Simulation summary

* amorphous HfO2 on amorphous In3GaZn2O8, mean line of the regular In atoms inside the amorphous In3GaZn2O8 in a stack: r2SCAN ΔSCF on HSE06 geometries (remark: one small model of the interface) EB(In 3d, solid, from a-In3GaZn2O8 VBM) − EB(In 3d, InCl3 gas, from E_vac) -10.23 eV
* Al2O3/As-terminated In0.5Ga0.5As(001), mean line of the regular In atoms inside the In0.5Ga0.5As in a stack: r2SCAN ΔSCF on HSE06 geometries (remark: one small model of the interface; the alloy is an ordered stand-in) In 3d core-level shift vs. InCl3 gas (solid BE from the In0.5Ga0.5As VBM, gas BE from the vacuum level) -9.26 eV